First-principles data

According to AM05, ordered Hg₀.₅Cd₀.₅Se₀.₇₅Te₀.₂₅ (Pm) has a formation energy of -0.37 eV/atom.
According to rSCAN, TaWMo₄ (P-3m1) (remark: doubtful: it includes the strain energy of another functional's geometry) has a formation energy of -0.08 eV/atom.
According to DFT-LDA, Mg4ZnSn (P4/mmm) has a formation energy of -0.06 eV/atom.
At the MACE-MPA-0 (machine-learned potential) level, CaAl2TiO6 (R3) shows a formation energy of -3.13 eV/atom.
According to RPA@r2SCAN, ordered ZnSe₀.₅Te₀.₅ (P4/mmm) has a formation energy of -0.39 eV/atom.
According to optB88-vdW, Rh₂PtAl₃ (P4/mmm) has a formation energy of -1.01 eV/atom.
According to r2SCAN+SOC, Ti₃Ga (Pmmn) has a formation energy of -0.35 eV/atom.
According to DFT-LDA, ordered TaZrGe₀.₅Si₀.₅ (P4mm) (remark: doubtful: it includes the strain energy of another functional's geometry) has a formation energy of -0.33 eV/atom.